Calculated properties

When H₄P₂O₃ in P1, No. 1 is calculated with r²SCAN+D4, the net spin moment is 0.0 μB per atom.
When Cs₇Th₆Cl₃₁ in R3̄, No. 148 is calculated with DFT-r2SCAN, the crystallographic density Dx is 4.23 g/cm3, the energy above the lowest-energy combination of other phases is 33 meV per atom and the cohesive energy is 4.30 eV atom⁻¹.
When Na₂Zn₄O₅ in C2/m, No. 12 (ion: Na, by: vacancy) is calculated with the learned potential PET-MAD (on structures that it relaxed and DFT didn't), the Em for Na vacancy migration (ML potential) is 0.78 eV.
We ran r²SCAN+U on Cs₂CdFeO₄ in I4̄, No. 82 and found that its volume per atom is 19 A^3/atom.